Simulation summary

Q: What does r²SCAN ΔSCF on r²SCAN+rVV10 geometries give for a C atom (in C12H14Hf; bonded to H, 2 C and Hf; one of 8 alike) of the adsorbed product of the step O-H* + O-Hf(MeCp)2(OMe)* → (O)2Hf(MeCp)2* + MeOH (earlier: Hf(MeCp)2Me(OMe) binds at O-H and loses Me as CH4) on hydroxylated monoclinic HfO2(-111), with 2.3 terminal OH and 2.3 bridging OH per nm² (coverage 0.76 per nm²) (remark: not checked against measurements; the product may have lower forms)?
A: The core-level C 1s binding-energy shift (relative to C bonded to H, 2 C and Hf in gaseous Hf(MeCp)2Me(OMe), 1.42, 1.42 and 2.50 Å from its heavy neighbours) is -0.09 eV, the initial-state part of the C 1s shift (relative to C bonded to H, 2 C and Hf in gaseous Hf(MeCp)2Me(OMe), 1.42, 1.42 and 2.50 Å from its heavy neighbours) is 0.84 eV and the final-state (screening) part of the C 1s shift (relative to C bonded to H, 2 C and Hf in gaseous Hf(MeCp)2Me(OMe), 1.42, 1.42 and 2.50 Å from its heavy neighbours) is -0.93 eV.

Q: What does ωB97M-V without VV10//ωB97X-D3(BJ) give for gaseous OsOCl2 (name: dichlorooxoosmium) (remark: not checked against measurements)?
A: The mean static electronic polarizability is 10.5 Å³.

Task: estimate the r²SCAN result for Al-terminated CsCl-type NiAl(100) with 3.8 Cl atoms per nm², deposited at random and annealed (mean of 2 samples, 131 Å² surface cell) (remark: not checked against measurements).
Answer: fraction of reflected electrons that keep their in-plane wavevector 0.58 and fraction of electrons reflected into another band 0.03

Task: estimate the RPBE on r²SCAN+rVV10 geometries result for a zero-bias junction of FE Hf₀.₅Zr₀.₅O₂(001) (Pca2_1) with Ti-terminated TiN(111) on both sides (8 cation planes thick, ordered alloy, rock-salt TiN strained to fit the film, abrupt single-domain model, polarization counted from cubic fluorite, with 1/2 F added for each outermost cation at its top interface, polarized toward the top interface) (remark: not checked against measurements; the reference film became distorted at an interface; includes any change in the interface's reconstruction).
Answer: energy change from the stoichiometric interface (relative to F2 at 0 K, uncorrected) -4.21 eV per F added

Task: estimate the ωB97X-D3(BJ) result for gaseous NiClBr (name: bromochloronickel).
Answer: harmonic wavenumber (mode 1 of 4 in ascending order) 68 cm-1, harmonic wavenumber (mode 2 of 4 in ascending order) 69 cm-1, harmonic wavenumber (mode 3 of 4 in ascending order) 278 cm-1 and harmonic wavenumber (mode 4 of 4 in ascending order) 486 cm-1

Q: What does HSE06 on r²SCAN geometries give for Mo interstitial in a-GeO₂ (charge +2, Fermi level at mid-gap, mean over cells' lowest sites) (remark: not checked against measurements; a learned potential made the glass)?
A: The solution energy (against a free Mo atom) is -5.92 eV.

Q: What does PBE0-D3(BJ) give for the gas-phase reaction Mo(EtCp)2H2 + NH3 → Mo(EtCp)2H(NH2) + H2 (remark: not checked against measurements)?
A: The reaction enthalpy at 298 K is 68.4 kJ/mol and the reaction entropy at 298 K and 1 bar is -31 J/(mol K).

Task: estimate the r²SCAN+rVV10 result for butanethiol adsorbed on TiN(111) capped by 1 ML O in the next-layer N positions, with one in three O bearing H (0.93 nm² cell) (remark: not checked against measurements).
Answer: molecular adsorption energy (negative if bound) -0.87 eV